Formula	Space group	System	Theory	Remark	Result
Al4NAs3	Amm2	+3% biaxial strain in the (010) plane, other dimensions held	r²SCAN-L	doubtful: the average over energy may be far from the value at the Fermi level itself, and can even change the other way	density of states within about 0.2 eV of the Fermi energy 0.101 states/eV per atom
Hf2PbSiO8	Cmm2, No. 35	-	r2SCAN	-	electron band mass 0.41 m_0